ZnInF<sub>6</sub> [R-3], strained +5.4% in shear between [0001] and [1-100] by DFT (LDA) → density of states within about 0.2 eV of the Fermi level 0.972 states/eV per atom